Calculated properties

Formula & System & Theory & Remark & Result \\
\hline
gas-phase ligand exchange Ir(C2H4)2Cp + AlH3 → IrH(C2H4)2 + AlH2Cp & - & ωB97M-V//ωB97X-D3(BJ) & not checked against measurements & reaction enthalpy ΔHr (298 K) 110.3 kJ/mol; ΔGr at 1 bar and 100 °C 91.9 kJ/mol; ΔGr at 1 bar and 200 °C 86.9 kJ/mol; ΔGr at 1 bar and 300 °C 81.9 kJ/mol; ΔGr at 1 bar and 400 °C 76.9 kJ/mol \\
layered hexagonal AlN doped with 16.7 cat% Cr, held flat & σ = 0, single SQS configuration, Al40Cr8N48 & HSE06 on r2SCAN+rVV10 geometries & not checked against measurements; an electronic state is unsure & ΔEv relative to wurtzite (anion alignment) -0.42 eV; LUMO level relative to the wurtzite phase's LUMO, aligned at the anions 0.20 eV \\
(3 NH2 + 1 NH3) per 4 top Al atoms on AlN(0001) & reaction N-H* + HfI4 → N-HfI3* + HI, at a gas pressure of 10 Pa, in a 1.00 nm² simulation cell & transition-state theory on rev-vdW-DF2//r2SCAN+rVV10 & this method missed its lab check on sticking probabilities; the polar slab has an unscreened field & Arrhenius activation energy for reaction from the adsorbed state (250 °C) 0.33 eV; log10 of the rate constant from the adsorbed state in s⁻¹ at 250 °C 9.6; log10 of the fraction of impinging molecules that react at 250 °C 0.0 \\
CH2NH adsorbed on the Si-terminated TiSi(210) surface (b < c < a) & - & rev-vdW-DF2 & - & intramolecular N–H bond length of the adsorbed species 1.02 Å \\
amorphous InGaZnO4 quenched at 270 K/ps & O atom (of a hydroxyl; neighbours Zn at 2.05 Å (which has 4 O), In at 2.22 Å (5 O), In at 2.25 Å (6 O); H at 0.966 Å; 0.97 Å from the defect) at interstitial H (charge +1; as a hydroxyl; nearest metals Zn at 2.5 Å, In at 2.8 Å, In at 2.8 Å, Ga at 3.0 Å and In at 3.1 Å) & LAK ΔSCF on r2SCAN geometries & a learned potential made the glass; without the cell's charged background, about 0.2 eV higher per unit of positive charge & O 1s chemical shift in binding energy, referenced to the average of all O sites in the defect-free film 1.95 eV \\
Mn substituting for Sc at the Σ5 (310)[001] symmetric tilt grain boundary in L12 Al3Sc & GB solute coverage = 1.89 atoms nm⁻² & LDA + Landauer transport & the same calculation in r2SCAN missed its lab check on pure metals' clean boundaries; what a magnetic solute adds depends strongly on the functional; may not be converged & specific resistance, ↑ spin channel only 4.31 fΩ m²; spin-resolved specific resistance (spin down) 3.99 fΩ m² \\
gaseous BOI & name: iodooxoboron & ωB97X-D3(BJ) & - & B Hirshfeld charge 0.24 e; O Hirshfeld charge -0.35 e; I Hirshfeld charge 0.11 e \\
zinc blende InP & substitutional H on the P site, uncharged, H shifted off its lattice site, akin to an interstitial next to a vacancy, 1E20 defects per cm³ & r2SCAN + T-matrix and Boltzmann transport & this method missed its lab check & κ_lat at room temperature with the defects modeled as pure mass disorder 56.7 W m⁻¹ K⁻¹; lattice thermal conductivity at room temperature with defect scattering from force-constant changes only 17.0 W m⁻¹ K⁻¹ \\
corundum (Al2O3) & Cu interstitial, charge +2, spin 1/2, about Ci symmetry, nucleus: Al with 6 O at 1.81 to 2.07 Å, 2.83 Å from the atom with the most spin, mean of 2 alike & PBEsol on HSE06 geometries & - & aluminum-27 nuclear quadrupole coupling eQV_zz/h -2.42 MHz; Voronoi atomic spin population ρ -0.001 electrons \\
am-SiO2 with a surface OH concentration of 4.1 per nm² & C atom (in C12H33HfN4; bonded to 3 H and C; C-C 1.53 Å; one of 3 alike) of reacted Hf(NEtMe)4 (turned into C12H33HfN4 (with H from the slab, on O)), coverage 0.69 × 10¹⁴ cm⁻² & HSE06 ΔSCF on r2SCAN+rVV10 geometries & not checked against measurements; one small patch, and a learned potential made the glass; the surface is metastable, as it has a lower form; other products may be lower & shift in C 1s binding energy from that of C bonded to 3 H and another C in tetrakis(ethylmethylamino)hafnium vapour -0.60 eV \\
[TaF(OH)4(H2O)] = [TaF(OH)5]⁻ + H⁺ in aqueous solution & - & ωB97M-V/SMD//B3LYP-D4 with no outer waters and a literature proton hydration energy & this method missed its lab check; the method's mean absolute error on like measurements is 4.1 log units & −log₁₀ Ka (T = 25 °C) 3.5; ΔrG⦵(25 °C) 20.0 kJ/mol \\
*SiCl3N(CH3)2 → *SiCl2N(CH3)2 + *Cl on the Co/Si-terminated CoSi2(110) facet & - & harmonic transition-state theory on optB88-vdW//rev-vdW-DF2 & the same calculation in rev-vdW-DF2 missed its lab check on barriers & log10(k1/s⁻¹), forward step, T = 200 °C 6.0; log10(k1/s⁻¹), forward step, T = 300 °C 6.9; log10(k1/s⁻¹), forward step, T = 400 °C 7.5; lg(k_rev/s⁻¹) at 300 °C, site-normalised, unit coverages 0.8; log10 of the reactive uptake coefficient per gas-surface collision at T = 300 °C -3.5 \\
gas-phase reaction AsH2(nPr) → AsH + C3H8 & - & CCSD(T)//PBE0-D3(BJ) & not checked against measurements & ΔrH(298 K) 122.3 kJ/mol \\
3C-SiC & substitutional Gd on the C site & r²SCAN & the spin is unsure & non-4f unpaired-electron count for net charge +4 1; non-4f unpaired-electron count for net charge +3 0.0; non-4f unpaired-electron count for net charge +2 1 \\
Σ83 (735)[11-2] symmetric tilt grain boundary in rock-salt TaC & - & r²SCAN & not checked against measurements & work of separation 3.96 J/m² \\
single H2O molecule on a free-standing h-BN monolayer with a pore formed by removing one six-membered ring and passivating each of the 6 edge atoms with one H & - & transition-state theory on HSE06-D3(BJ) on r2SCAN+rVV10 geometries & not checked against measurements; rough, by a factor of ten or more; no tunnelling & log10 of the crossing frequency in s⁻¹ through a single pore from the gas at 1 bar, 25 °C -11.1; log10 of the crossing frequency in s⁻¹ through a single pore from the gas at 1 bar, 400 °C -2.0 \\